First-principles data

At the DFT (PBEsol) level, Co1 Ni2 (001) in Immm (3.7 Å thick film) shows a surface energy σ of 2.76 J/m2.
At the HSE12 level, Al1 Ca1 Pt2 Si1 (100) in P4/nmm (12.4 Å thick film) (remark: doubtful: it includes the strain energy of another functional's geometry) shows a surface energy σ of 1.11 J/m2.
At the HSE06 hybrid DFT level, Ag2 Hg1 Se3 Si1 Te1 (010) in Cm (12.5 Å thick film) shows a surface energy σ of 0.22 J/m2.
At the optB86b-vdW level, Ni1 Ru3 (11-20) in P-6m2 (8.0 Å thick film) (remark: doubtful: it includes the strain energy of another functional's geometry) shows a surface energy σ of 3.45 J/m2.